We ran transition-state theory on ωB97M(2)//PBE0-D3(BJ) on the gas-phase reaction SiMe3(NC4H8) + H2O → SiMe2(NC4H8)(OH) + CH4 (NC4H8: pyrrolidino) (remark: not checked against measurements; the barrier from the reactants' complex may be much higher) and found that its log10 of the rate per molecule in s⁻¹ under 100 Pa of the co-reactant (200 °C) is -19.3, its log10 of the rate per molecule in s⁻¹ under 100 Pa of the co-reactant (300 °C) is -15.6 and its log10 of the rate per molecule in s⁻¹ under 100 Pa of the co-reactant (400 °C) is -13.0.

We ran transition-state theory on ωB97M-V//PBE0-D3(BJ) on the gas-phase reaction InMe2(OiPr) + H2O → InMe2(OH) + iPrOH (remark: not checked against measurements; the saddle lies below the separated products; the reactants first form a complex; the barrier from the reactants' complex may be much higher) and found that its log10 of the rate per molecule in s⁻¹ under 100 Pa of the co-reactant (300 °C) is 6.8 and its log10 of the rate per molecule in s⁻¹ under 100 Pa of the co-reactant (400 °C) is 6.1.